First-principles data

melt-quenched amorphous InGaZnO4 (quench rate 3 K/ps), O atom (bonded to 1 In and 3 Zn; 2.92 Å from the defect) at an O vacancy with one H 2.9 Å away (charge -1; as H on metal; the missing O was bonded to 3 In; the metals nearest to the vacant site are In at 1.9 Å, In at 1.9 Å, In at 2.0 Å, Zn at 2.9 Å and Ga at 3.5 Å) by r2SCAN (remark: such values missed their lab check; a learned potential made the glass; metals trap two of the electrons, and in HSE06 such forms are almost never as stable as charge +1; includes a lasting rearrangement of the glass) => quadrupole coupling C_Q of ¹⁷O -2.31 MHz, field-gradient asymmetry η 0.78
amorphous In-Ga-Zn oxide (In:Ga:Zn = 1:4:1), O atom (bonded to 3 Ga at 1.88 to 1.94 Å), defect-free, quenched sample 6 by r2SCAN with semicore states (remark: such values missed their lab check; a learned potential made the glass) => quadrupole coupling C_Q of ¹⁷O 4.71 MHz
a-InZnO (In:Zn = 1:5), O atom (bonded to 2 In and 2 Zn at 1.95 to 2.21 Å), defect-free, melt-quenched sample 6 by r2SCAN with semicore states (remark: such values missed their lab check; a learned potential made the glass; the sign means little, as η is near 1) => quadrupole coupling C_Q of ¹⁷O -2.21 MHz
a-InGaO (In:Ga = 1:2), O atom (bonded to 1 In and 2 Ga; 2.56 Å from the defect) at an O vacancy holding one H (charge -1; as H on metal; the missing O was bonded to 1 In and 2 Ga; nearest metals Ga at 1.6 Å, In at 1.7 Å, Ga at 2.1 Å, Ga at 3.2 Å and Ga at 3.8 Å) by HSE06 on r2SCAN geometries (remark: such values missed their lab check; a learned potential made the glass; metals trap two of the electrons, and in HSE06 such forms are almost never as stable as charge +1) => quadrupole coupling C_Q of ¹⁷O 4.35 MHz
amorphous multicomponent oxide with In, Ga and Zn cations in a mole ratio of 4:1:1, O atom (bonded to 2 In, 1 Ga and 1 Zn; 2.73 Å from the defect) at interstitial H (charge +1; as a hydroxyl; nearest metals Zn at 2.3 Å, Ga at 2.5 Å, In at 2.6 Å, In at 3.4 Å and In at 3.4 Å) by r2SCAN (remark: such values missed their lab check; a learned potential made the glass; includes a lasting rearrangement of the glass) => quadrupole coupling C_Q of ¹⁷O -1.08 MHz, field-gradient asymmetry η 0.63
amorphous In2O3, O atom (bonded to 3 In at 2.09 to 2.17 Å), defect-free, quenched sample 5 by r2SCAN with semicore states (remark: such values missed their lab check; a learned potential made the glass) => quadrupole coupling C_Q of ¹⁷O 4.00 MHz
a-InGaO (In:Ga = 2:1), O atom (bonded to 1 In and 2 Ga at 1.82 to 2.15 Å), defect-free, melt-quenched sample 3 by r2SCAN with semicore states (remark: such values missed their lab check; a learned potential made the glass) => quadrupole coupling C_Q of ¹⁷O 5.80 MHz
a-InGaO (In:Ga = 1:5), O atom (bonded to 3 Ga; 2.93 Å from the defect) at an O vacancy holding two H (charge +2; as one H on metal and a hydroxyl; the missing O was bonded to 1 In and 2 Ga; nearest metals Ga at 1.8 Å, Ga at 1.9 Å, In at 2.5 Å, Ga at 3.2 Å and Ga at 3.6 Å) by LAK on r2SCAN geometries (remark: such values missed their lab check; a learned potential made the glass) => quadrupole coupling C_Q of ¹⁷O 5.55 MHz
amorphous In-Ga oxide (In:Ga = 1:1), O atom (bonded to 2 In and 1 Ga at 1.83 to 2.24 Å), defect-free, quenched sample 5 by r2SCAN with semicore states (remark: such values missed their lab check; a learned potential made the glass) => quadrupole coupling C_Q of ¹⁷O 5.40 MHz
amorphous In-Ga-Zn oxide (In:Ga:Zn = 3:1:1), O atom (bonded to 1 In and 3 Zn; 3.20 Å from the defect) at an O vacancy (charge 0; the missing O was bonded to 2 In and 2 Zn; nearest metals Zn at 1.6 Å, Zn at 1.8 Å, In at 1.8 Å, In at 2.5 Å and Zn at 3.7 Å) by LAK on r2SCAN geometries (remark: such values missed their lab check; a learned potential made the glass) => quadrupole coupling C_Q of ¹⁷O -1.37 MHz
a-GaZnO (Ga:Zn = 5:1), O atom (bonded to 3 Ga; 2.79 Å from the defect) at an O vacancy (charge +2; the missing O was bonded to 3 Ga; nearest metals Ga at 1.8 Å, Ga at 2.0 Å, Ga at 2.4 Å, Ga at 3.2 Å and Ga at 3.2 Å) by LAK on r2SCAN geometries (remark: such values missed their lab check; a learned potential made the glass) => quadrupole coupling C_Q of ¹⁷O 6.10 MHz
a-InZnO (In:Zn = 1:3), O atom (bonded to 2 In and 1 Zn; 3.50 Å from the defect) at an O vacancy (charge +2; the missing O was bonded to 3 In and 1 Zn; nearest metals In at 2.0 Å, Zn at 2.3 Å, In at 2.4 Å, In at 2.7 Å and In at 3.5 Å) by LAK on r2SCAN geometries (remark: such values missed their lab check; a learned potential made the glass; includes a lasting rearrangement of the glass) => quadrupole coupling C_Q of ¹⁷O 4.14 MHz
amorphous multicomponent oxide with In, Ga and Zn cations in a mole ratio of 1:2:1, O atom (bonded to 1 In and 2 Ga; 3.86 Å from the defect) at an O vacancy with one H 2.4 Å away (charge -1; as H on metal; the missing O was bonded to 3 Ga; the metals nearest to the vacant site are Ga at 1.4 Å, Zn at 2.0 Å, Ga at 2.3 Å, Zn at 3.0 Å and Ga at 3.2 Å) by r2SCAN (remark: such values missed their lab check; a learned potential made the glass; metals trap two of the electrons, and in HSE06 such forms are almost never as stable as charge +1) => quadrupole coupling C_Q of ¹⁷O 5.74 MHz, field-gradient asymmetry η 0.54
amorphous multicomponent oxide with In, Ga and Zn cations in a mole ratio of 2:3:1, O atom (bonded to 2 In, 1 Ga and 1 Zn; 2.82 Å from the defect) at an O vacancy holding one H (charge +1; as H on metal; the missing O was bonded to 2 In and 2 Ga; nearest metals In at 2.1 Å, Ga at 2.2 Å, Ga at 2.4 Å, In at 2.5 Å and Zn at 2.9 Å) by r2SCAN (remark: such values missed their lab check; a learned potential made the glass) => quadrupole coupling C_Q of ¹⁷O 2.84 MHz, field-gradient asymmetry η 0.38
amorphous multicomponent oxide with In, Ga and Zn cations in a mole ratio of 2:1:1, O atom (bonded to 2 In and 1 Ga; 3.21 Å from the defect) at interstitial H (charge -1; as H on metal; nearest metals In at 1.8 Å, In at 2.7 Å, Zn at 2.8 Å, Zn at 2.9 Å and Zn at 3.5 Å) by r2SCAN (remark: such values missed their lab check; a learned potential made the glass; usually not the lowest form at this charge) => quadrupole coupling C_Q of ¹⁷O 5.43 MHz, field-gradient asymmetry η 0.75
a-InZnO (In:Zn = 1:1), O atom (bonded to 1 In and 3 Zn; 3.38 Å from the defect) at an O vacancy (charge +2; the missing O was bonded to 1 In and 2 Zn; nearest metals Zn at 2.0 Å, In at 2.1 Å, Zn at 2.4 Å, Zn at 3.4 Å and Zn at 3.4 Å) by r2SCAN (remark: such values missed their lab check; a learned potential made the glass; includes a lasting rearrangement of the glass; the sign means little, as η is near 1) => quadrupole coupling C_Q of ¹⁷O 1.68 MHz, field-gradient asymmetry η 0.95
a-InZnO (In:Zn = 2:1), O atom (bonded to 3 In at 2.08 to 2.18 Å), defect-free, melt-quenched sample 8 by r2SCAN with semicore states (remark: such values missed their lab check; a learned potential made the glass) => quadrupole coupling C_Q of ¹⁷O 3.11 MHz
amorphous multicomponent oxide with In, Ga and Zn cations in a mole ratio of 5:1:3, O atom (bonded to 2 In and 1 Ga; 3.09 Å from the defect) at an O vacancy (charge 0; the missing O was bonded to 2 In and 2 Zn; nearest metals Zn at 1.6 Å, Zn at 1.7 Å, In at 2.0 Å, In at 2.3 Å and Ga at 3.3 Å) by LAK on r2SCAN geometries (remark: such values missed their lab check; a learned potential made the glass; the structure isn't a minimum in HSE06) => quadrupole coupling C_Q of ¹⁷O 2.60 MHz
amorphous multicomponent oxide with In, Ga and Zn cations in a mole ratio of 3:2:1, O atom (bonded to 1 In and 2 Zn; 3.36 Å from the defect) at interstitial H (charge +1; as a hydroxyl; nearest metals Zn at 2.4 Å, In at 2.6 Å, Zn at 2.8 Å, Ga at 3.2 Å and Ga at 3.4 Å) by r2SCAN (remark: such values missed their lab check; a learned potential made the glass) => quadrupole coupling C_Q of ¹⁷O 3.35 MHz, field-gradient asymmetry η 0.77
a-GaZnO (Ga:Zn = 1:5), O atom (bonded to 4 Zn; 3.00 Å from the defect) at interstitial H (charge -1; as H on metal; nearest metals Zn at 1.7 Å, Zn at 1.8 Å, Zn at 2.8 Å, Zn at 3.3 Å and Zn at 3.4 Å) by LAK on r2SCAN geometries (remark: such values missed their lab check; a learned potential made the glass; usually not the lowest form at this charge) => quadrupole coupling C_Q of ¹⁷O 2.49 MHz
amorphous Ga-Zn oxide (Ga:Zn = 2:1), O atom (bonded to 3 Ga; to 2 Ga without the defect; 3.33 Å from the defect) at interstitial H (charge -1; as a hydroxyl; nearest metals Ga at 2.5 Å, Ga at 2.7 Å, Ga at 3.1 Å, Ga at 3.3 Å and Ga at 3.3 Å) by HSE06 on r2SCAN geometries (remark: such values missed their lab check; a learned potential made the glass; metals trap two of the electrons; includes a lasting rearrangement of the glass) => quadrupole coupling C_Q of ¹⁷O 6.41 MHz
a-InGaO (In:Ga = 3:1), O atom (bonded to 2 In and 1 Ga; 2.92 Å from the defect) at an O vacancy holding two H (charge +2; as one H on metal and a hydroxyl; the missing O was bonded to 3 In and 1 Ga; nearest metals Ga at 2.0 Å, In at 2.1 Å, In at 2.2 Å, In at 2.4 Å and In at 3.6 Å) by LAK on r2SCAN geometries (remark: such values missed their lab check; a learned potential made the glass) => quadrupole coupling C_Q of ¹⁷O 4.33 MHz
Ga2O3 in the amorphous state, O atom (bonded to 3 Ga; 2.75 Å from the defect) at an O vacancy (charge +2; the missing O was bonded to 3 Ga; nearest metals Ga at 1.8 Å, Ga at 2.5 Å, Ga at 2.5 Å, Ga at 2.5 Å and Ga at 3.1 Å) by r2SCAN (remark: such values missed their lab check; a learned potential made the glass; includes a lasting rearrangement of the glass) => quadrupole coupling C_Q of ¹⁷O 5.95 MHz, field-gradient asymmetry η 0.86
amorphous multicomponent oxide with In, Ga and Zn cations in a mole ratio of 1:1:2, O atom (bonded to 1 In, 1 Ga and 1 Zn; 3.13 Å from the defect) at an O vacancy (charge 0; the missing O was bonded to 1 In and 2 Zn; nearest metals Zn at 1.6 Å, Zn at 1.6 Å, In at 2.1 Å, Zn at 2.8 Å and In at 3.0 Å) by LAK on r2SCAN geometries (remark: such values missed their lab check; a learned potential made the glass) => quadrupole coupling C_Q of ¹⁷O -4.96 MHz